DFT results

r2SCAN run on MnFe2Sn3 [Cmmm, #65] finished: magnetic moment = 1.27 μB per atom
PBEsol run on Ag2BiCuSe4 [I-4] finished: magnetic moment = 0.00 μB per atom
r2SCAN run on Y4HfN5 [C2/m] finished: magnetic moment = 0.00 μB per atom
r2SCAN run on Li6Au3In [P21/m, #11] finished: magnetic moment = 0.00 μB per atom
r2SCAN run on KV2I6 [P-31m] (remark: the magnetic order is undecided) finished: magnetic moment = 0.56 μB per atom
HSE06 run on rocksalt scandium nitride [Fm-3m, #225] finished: magnetic moment = 0.00 μB per atom
r2SCAN+U+rVV10 run on CdMn2Cl6 [P-31m, #162] (remark: the magnetic order is undecided) finished: magnetic moment = 0.00 μB per atom
optB86b-vdW run on BiSe2 (bismuth diselenide) [C2/m, #12] finished: magnetic moment = 0.00 μB per atom
PBEsol run on V4SiN3 [P63/mmc, #194] finished: magnetic moment = 0.00 μB per atom
r2SCAN+rVV10 run on Ca3YTi4O12 [Pm, #6] (remark: the magnetic order is undecided) finished: magnetic moment = 0.05 μB per atom
r2SCAN0 run on Rb2HfO3 [Cmcm] finished: magnetic moment = 0.00 μB per atom
r2SCAN run on MgCu2Ga3 [Immm, #71] finished: magnetic moment = 0.00 μB per atom